Computed values

PBEsol predicts that KO₃Cl (space group R3m, No. 160) has a ⟨ε_∞⟩ of 2.322, a static refractive index n(0) averaged over directions of 1.524 and a double refraction (n_e − n_o) of -0.118. In experiments on KO3Cl (P21/m), the size of the birefringence is 0.115 (at 589 nm). In experiments on KO3Cl (monoclinic, P21/m), the refractive index is 1.409 (at 589 nm, lower of two listed indices). r2SCAN+D3(BJ) gives yttrium scandium indium nitride (Y₂ScInN₄) (space group I4̄m2, No. 119) (remark: doubtful) a ⟨ε_∞⟩ of 8.752.